Computed values

Crystal, Space group, System, Theory, Remark, Isotropic ²⁹Si hyperfine coupling a [MHz], Axial ²⁹Si hyperfine coupling b (A∥ = a + 2b) [MHz]
diamond cubic Si, Fd-3m, "C on Si's site next to interstitial N, charge 0, spin 1/2, about C1 symmetry, nucleus: Si with 4 Si at 2.32 to 2.41 Å, 2.37 Å from the atom with the most spin", PBEsol on HSE06 geometries, the isotropic part lacks core polarization, -38.4, -3.09